DFT results

* ordered InAs0.5Sb0.5 in P-4m2: DFT-PBE bulk modulus 42 GPa
* ZnHfO3 in R3c: SevenNet-0 (machine-learned potential) bulk modulus 182 GPa
* NbMoC2 in P4/mmm: PET-MAD-S 1.6 (machine-learned potential) bulk modulus 263 GPa
* InAlO3 in R32: MACE-MPA-0+D3(BJ) (machine-learned potential) bulk modulus 194 GPa
* Na2CdGe in F-43m, fixed Na2CdPb cell: DFT (LDA) bulk modulus 20 GPa
* Li2ScTaRh4 in R-3m: MACE-MPA-0 (machine-learned potential) bulk modulus 142 GPa
* AuAsP2S7 in C2: SevenNet-l3i5+D3(BJ) (machine-learned potential) bulk modulus 25 GPa
* cubic SrMoO3, fixed BaMoO3 cell: DFT-PBE bulk modulus 145 GPa
* In3GaAs2Bi2 in P-4m2, fixed In3GaAs2Sb2 cell: MACE-MPA-0+D3(BJ) (machine-learned potential) bulk modulus 63 GPa
* pyrite-type IrO2: DFT-r2SCAN bulk modulus 327 GPa
* MoNiGe4 in R-3m: PET-OMat-S (machine-learned potential) bulk modulus 114 GPa
* NbNiSi in F-43m: DFT-r2SCAN bulk modulus 189 GPa